Calculated properties

RPBE//r2SCAN+rVV10 run on Ge(100)-(2×1):H, one H per surface dimer atom, reaction Ge-H* + Zr(NMe2)4 → Ge-NMe2* + ZrH(NMe2)3 (ligand's swap with surface hydrogen), surface cell area 1.28 nm² (remark: not checked against measurements) finished: adsorption energy before reaction (negative if bound) = 0.63 eV, E_rxn (separated products vs. separated reactants) = 1.11 eV, E(adsorbed products) − E(separated reactants), before desorption = 1.78 eV, ΔE_des of the gaseous product = -0.67 eV
HSE06 run on wurtzite AlN (P63mc), S on N's site next to a vacancy of Al, charge +1, spin 3/2, about Cs symmetry, nucleus: Al with 4 N at 1.88 to 1.90 Å, 1.88 Å from the atom with the most spin (remark: the ground state is unsure) finished: quadrupole coupling constant C_Q(²⁷Al) = 3.54 MHz, asymmetry parameter η = 0.09, Voronoi spin population of the atom = -0.004 electrons, spin-up minus spin-down s occupation in the atom's PAW sphere = -0.003 electrons, N_p↑ − N_p↓ in the atom's PAW sphere = -0.006 electrons, N_d↑ − N_d↓ in the atom's PAW sphere = 0.003 electrons
PBEsol on rescaled r2SCAN geometries run on strontium difluoride (Fm-3m), cleavage along the (111) plane, fluorite structure, cleaved between atomic layers 1.67 Å apart, both surfaces F-terminated (remark: not checked against measurements) finished: relaxed work of separation W_sep in the 1×1 surface cell (both surfaces combined) = 0.766 J/m^2, ideal work of separation W_sep to create two unrelaxed surfaces = 0.772 J/m^2, σ_max of the rigid traction–separation curve (estimated at the r²SCAN peak position) = 7.07 GPa
LAK on r2SCAN geometries run on amorphous 1:4:1 indium-gallium-zinc oxide, Ga atom (bonded to 4 O; 3.19 Å from the defect) at an O vacancy holding one H (charge -1; as H on metal; the missing O was bonded to 2 Ga and 1 Zn; nearest metals Zn at 1.6 Å, Ga at 1.7 Å, Ga at 1.9 Å, Ga at 3.2 Å and Ga at 3.2 Å) (remark: such values missed their lab check; a learned potential made the glass; metals trap two of the electrons, and in HSE06 such forms are almost never as stable as charge +1) finished: C_Q(⁷¹Ga) = -12.6 MHz
optB88-vdW//rev-vdW-DF2 run on H2 adsorbed on Si-terminated Mo3Si(110) precovered with 8.9 Cl per nm², 1.35 nm² surface supercell (remark: the same calculation in rev-vdW-DF2 missed its lab check on clean surfaces; it binds differently on the clean surface) finished: change in adsorbate binding energy from the clean surface (positive = weakened, negative = strengthened) = 0.25 eV
PBEsol run on hydroxylated (0001) face of La2O3 in the hexagonal phase with an areal density of 10.0 OH per nm², band of the bend of OH bonded to Hf and two La (the 3rd highest in wavenumber of 4 such; one mode per cell) at the reacting site after the step O-HfCl3* + H2O → O-HfCl2(OH)* + HCl (earlier: HfCl4 binds at O-H and loses Cl as HCl), 1.2 nm² supercell (remark: not checked against measurements; one of several forms of this termination; the product may have lower forms; less sure, as it couples to atoms that were held) finished: IR intensity per cell with the field normal to the surface = 0.0 km/mol
a collision-limit estimate on PBE0-D3(BJ) run on the gas-phase reaction LaCp2(SH) → LaCp2 + SH (remark: not checked against measurements) finished: log₁₀ of the upper-bound high-pressure-limit rate coefficient in s⁻¹ at 200 °C = -25.2, log₁₀ of the upper-bound high-pressure-limit rate coefficient in s⁻¹ at 300 °C = -17.7, log₁₀ of the upper-bound high-pressure-limit rate coefficient in s⁻¹ at 400 °C = -12.4
ωB97M-V//r2SCAN+rVV10 run on Hf(NEtMe)4 adsorbed on GaN(0001), with NH2 on three in four of the top Ga atoms and NH3 on the rest, molecular adsorption, coverage 0.95 nm⁻² (remark: not checked against measurements; the slab has an unscreened polarization field) finished: E_slab+ads − E_slab − E_ads,free = -1.03 eV